Computed values

1. amorphous In30.9Zn11.4O57.7: r2SCAN meta-GGA (remark: a learned potential made the glass) low-frequency dielectric constant 14.773
2. amorphous Ti22.3Ge11O66.7: r2SCAN+rVV10 (remark: a learned potential made the glass; this method failed its lab check; its conductivities tend to be low) Allen–Feldman κ at 600 K 1.07 W/mK
3. amorphous Al23Si14.1O62.8: r2SCAN+rVV10 (remark: a learned potential made the glass) harmonic specific heat at 500 K 0.997 kJ/(kg K), harmonic specific heat at 600 K 1.06 kJ/(kg K)
4. amorphous GeTeSe (atomic ratio Ge:Te:Se = 43:33:24): r2SCAN+rVV10 (remark: a learned potential made the glass) mass per unit volume 5.110 g/cm3, elastic modulus 24.244 GPa, mean number of nearest neighbours 2.857, average bond length d_avg 2.598 angstrom, formation energy E_f -0.032 eV/atom